Within r2SCAN+U, monoclinic Sr₂CoSbO₆ (C2/m, No. 12) is found to have a formation energy relative to the convex hull of 5 meV atom⁻¹, a density of 6.06 g/cm3 and a formation energy with SOC of -2.284 eV per atom. Within r2SCAN meta-GGA, Sr2Zr3O8 (C2/m) is found to have a formation energy relative to the convex hull of 62 meV atom⁻¹, a cohesion energy of 6.90 eV per atom and a density of 4.79 g/cm3. Within r2SCAN meta-GGA, rhombohedral CuRu₃O₁₂ (R3c, No. 161) is found to have a formation energy relative to the convex hull of 103 meV atom⁻¹, a cohesion energy of 4.25 eV per atom and a density of 3.19 g/cm3. Within r2SCAN meta-GGA, glaserite-type K₃LuV₂O₈ is found to have a formation energy relative to the convex hull of 0.0 meV atom⁻¹, a cohesion energy of 5.58 eV per atom and a density of 3.89 g/cm3. Within r2SCAN+U, V2OF5 (P1) is found to have a formation energy relative to the convex hull of 2 meV atom⁻¹ and a density of 3.53 g/cm3. Within r2SCAN meta-GGA, monoclinic LiUO₂(BO₃) (P2₁/c, No. 14) is found to have a formation energy relative to the convex hull of 0.0 meV atom⁻¹, a cohesion energy of 6.35 eV per atom, a density of 5.52 g/cm3 and a formation energy with SOC of -2.940 eV per atom. tetragonal LaTeCl (P4/nmm, No. 129) was studied in r2SCAN+rVV10, where its formation energy relative to the convex hull equals 0.0 meV atom⁻¹, its cohesion energy equals 5.05 eV per atom, its density equals 5.89 g/cm3 and its formation energy with SOC equals -2.360 eV per atom. monoclinic Ba₂VO(PO₄)₂ (C2/c, No. 15) was studied in r2SCAN+U, where its formation energy relative to the convex hull equals 0.0 meV atom⁻¹ and its density equals 4.12 g/cm3.